[HSE06 ΔSCF on r2SCAN+rVV10 geometries] bare monoclinic HfO2(001), surface Hf atom (bonded to 5 O, and to F of the adsorbate; 0.9 Å below the adsorbate-free surface's top heavy atom; one of 3 alike) beside reacted ClF3 (split into ClF (on O) and 2 × F (on Hf)), coverage 0.95 per nm² (remark: its lab check passed, but had no case like this; the surface is metastable, as it has a lower form; other products may be lower; less sure for a transition metal in a compound): core-level Hf 4f7/2 binding-energy shift (relative to the substrate's own line) = 0.18 eV